Calculated properties

With r2SCAN, we obtain for Si at the Σ5 symmetric tilt grain boundary with [001] tilt axis and (310) GB plane in bcc W (lowest-energy site, one solute atom per 0.79 nm²) a solute-to-nearest-W distance for the Si solute of 2.37 Å, a Bader charge of the Si solute of -0.67 e and a Voronoi volume of the Si solute of 12.4 Å^3.